Simulation summary

| Formula | Case | Functional | Remark | Result |
|---|---|---|---|---|
| hydroxylated monoclinic HfO2(-111), with 2.3 terminal OH and 2.3 bridging OH per nm² | surface Hf atom (bonded to 6 O, and to N of the adsorbate; 1.8 Å below the adsorbate-free surface's top heavy atom) beside intact adsorbed trisilylamine, coverage 0.76 per nm² | r²SCAN+rVV10 | - | shortest Hf–O bond length 2.06 angstrom; longest Hf–O bond length 2.28 angstrom; Hf–N bond length to the adsorbate 2.43 angstrom |
| α-cristobalite SiO₂(101) with 4.9 Q³ silanols/nm² | Hf atom (in C2H7HfO3Zn; bonded to 3 O, and to 2 O of the surface) of the adsorbed product of the step Hf-O-H* + ZnEt2 → Hf-O-ZnEt* + C2H6 (earlier: HfCl4 binds at O-H and loses Cl as HCl, then H2O replaces the grafted group's Cl with OH, releasing HCl (three times)), adsorbed at an areal density of 0.61/nm² | r²SCAN+rVV10 | the product may have lower forms | shortest Hf–O bond length 1.96 angstrom; longest Hf–O bond length 2.00 angstrom; shortest Hf–O bond length to the surface 1.94 angstrom; maximum Hf–O bond distance to the substrate 2.34 angstrom; height z (z = 0 at the top heavy atom of the adsorbate-free surface) 1.1 angstrom |